First-principles data

| compound | case | functional | remark | result |
|---|---|---|---|---|
| bare ruthenium(0001) | reaction SiH3(nBu) → SiH2(nBu)* + H* (SiH3(nBu) = butylsilane), 1.01 nm² of surface per supercell | r2SCAN+rVV10 | not checked against measurements; other bonds change too | reaction energy before product desorption, relative to the separated reactants -4.11 eV |
| bare molybdenum(110) | reaction Hf(NMe2)4 → Hf(NMe2)3* + NMe2* (Hf(NMe2)4 = tetrakis(dimethylamido)hafnium) at a full inhibitor layer of pyridine (bound by pyridine → C5H4N* + ½ H2; 4.6 per nm²), 1.54 nm² of surface per supercell | r2SCAN+rVV10 | not checked against measurements | reaction energy before product desorption, relative to the separated reactants 1.04 eV |
| amorphous SiO₂ with 4.1 OH/nm² | reaction O-[C4H12NSi]* + HfCp(OMe)3 → O-Hf(C5H5)(OMe)2* + [C4H12NSi]OMe (HfCp(OMe)3 = (cyclopentadienyl)trimethoxohafnium) at a full inhibitor layer of bis(dimethylamino)dimethylsilane (bound by SiMe2(NMe2)2 + H* → SiC4H12N* + C2H7N; 2.1 per nm²), 1.45 nm² of surface per supercell | optB88-vdW//r2SCAN+rVV10 | not checked against measurements; one patch of a glass that a learned potential made; the separated products may be too high; the slab has a lower form | net reaction energy with reactants and products at infinite separation -0.05 eV |
| reaction Ir(C2H4)2(Cp)* + O* → Ir(cyclo[CCHCHCHCH])(C2H4)2* + OH* on Ir(111) | - | r2SCAN+rVV10//rev-vdW-DF2 | this method puts whole depositions too far uphill | reaction energy at infinite separation of the adsorbed species -2.71 eV |